First-principles data

Na3VO4 [I-42m], neutral V vacancy, 32-atom cell / DFT (PBE) / total spin moment per cell: 1 Bohr magnetons / largest local magnetic moment (spin contribution): 0.261 Bohr magnetons
W2S3Se [Pmn21], sheet, 1 layer / HSE03 / computed minimum direct band gap: 2.237 eV
Re2SbS2 [P21/m] / SCAN / N(E) within ~0.4 eV of E_F: 0.459 states/eV per atom
ScCd3 [P63/mmc], Zr substituting for Sc, 1 in 6 / DFT (PBE) / energy of substitution: 0.51 eV